Calculated properties

| Formula | Symmetry | System | Theory | Remark | Result |
|---|---|---|---|---|---|
| tantalum niobium nitride TaNb5N6 | C2/m, #12 | +2% biaxial strain in the (001) plane, other dimensions held | DFT-PBEsol | doubtful | strain energy per atom 20.43 meV atom⁻¹ |
| intermetallic Ta2Co | I4/mcm, #140 | -1% biaxial strain in the (001) plane | SevenNet-l3i5 (machine-learned potential) | - | strain energy per atom 2.697 meV atom⁻¹; average in-plane normal stress (+ tensile, − compressive) -2.780 GPa |